First-principles data

| formula | space group | case | functional | remark | energy of formation [eV/atom] | measured |
|---|---|---|---|---|---|---|
| CrCoNi2B4 | Pm | - | DFT (PBE) | - | -0.33 | - |
| MgGePBi | R3m | - | DFT (PBE) | - | -0.01 | - |
| Cs₂Cr₂V₂O₉ | P1 | - | PBE+U | - | -2.24 | - |
| Pb₂ScNbO₆ | Pmm2 | - | DFT (PBE) | - | -2.26 | - |
| WO₂Se | P4/mmm | - | PW91 | doubtful: it includes the strain energy of another functional's geometry | -1.42 | - |
| WSSe | P-3m1 | - | optB88-vdW | - | -0.78 | - |
| Ga2SbAs | P3m1 | P3m1 order with 12% unlike pairs | DFT (PBE) | doubtful: it includes the strain energy of another functional's geometry | -0.21 | - |
| Hf₃Nb₅N₈ | Fmm2 | - | DFT (PBEsol) | - | -1.56 | - |
| Li2HgSiTe4 | I-42m | - | DFT (PBE) | doubtful: it includes the strain energy of another functional's geometry | -0.46 | - |
| TiSn₄S₈Se₂ | P3m1 | - | PET-MAD-S 1.6 (machine-learned potential) | doubtful: it includes the strain energy of another functional's geometry | -0.67 | - |
| B₅Sb₃As₂ | Imm2 | - | DFT (PBEsol) | - | 0.25 | - |
| Cd4Hg2S3Se3 | P3m1 | - | DFT (PBEsol) | - | -0.47 | - |
| K2HgSnBr6 | P4/mmm | - | MACE-MPA-0 (machine-learned potential) | - | -1.18 | - |
| rock-salt SnSb | Fm-3m | - | DFT (r2SCAN) | - | 0.03 | - |
| Mg3Cd4HgSe8 | Pm | - | SevenNet-0 (machine-learned potential) | - | -0.81 | - |
| SnCuO₂ | P4mm | - | DFT (LDA) | doubtful: it relaxed to a cell whose proportions differ from the given one's by over 8% | -1.01 | - |
| ordered Mg₀.₅Hg₀.₅Se | P3m1 | - | DFT (PBE) | - | -0.71 | - |
| BaPd₂Bi₂ | P4/mmm | - | DFT (PBE) | doubtful: it includes the strain energy of another functional's geometry | -0.49 | - |
| ZrMoN₂ | P-6m2 | - | DFT (PBE) | - | -0.91 | - |
| NiCu | P-6m2 | - | SevenNet-0 (machine-learned potential) | - | 0.02 | - |
| Fe₅ZnO₈ | F-43m | - | rSCAN | doubtful: it includes the strain energy of another functional's geometry | -1.62 | - |
| PdSnSe | P213 | - | RPBE | doubtful: it includes the strain energy of another functional's geometry | -0.40 | - |
| CsH₂AsO₄ | P2₁/m | - | DFT (PBE) | - | -1.37 | - |
| LiNi₄Au₂Cd | Pmmm | - | DFT (PBE) | doubtful: it includes the strain energy of another functional's geometry | 0.14 | - |
| Cs₂TiF₆ | P-3m1 | - | DFT (PBE) | doubtful: it includes the strain energy of another functional's geometry | -3.25 | - |
| Ta₄CN₃ | Cmmm | - | DFT (PBEsol) | - | -1.01 | - |
| Nb2W3 | Fmmm | - | DFT (r2SCAN) | - | -0.05 | - |
| ordered PbZr₀.₅Ti₀.₅O₃ | Pmm2 | relaxed from a Pmm2 structure | DFT (r2SCAN) | doubtful: it includes the strain energy of another functional's geometry | -2.66 | - |
| wurtzite MgO | - | - | DFT (PBEsol) | - | -2.71 | MgO (Fm-3m): formation enthalpy -597.98 kJ/mol (298 K, fine-crystalline) |
| Cu₃Ni | Pm-3m | - | MACE-MPA-0 (machine-learned potential) | - | 0.01 | - |
| AlB₇N₈ | Imm2 | - | DFT (LDA) | - | -1.47 | - |
| ordered Sn₀.₁₂₅Ge₀.₁₂₅Si₀.₇₅ | Cm | ordering with Cm symmetry, 67% of pairs unlike | DFT (LDA) | - | 0.07 | - |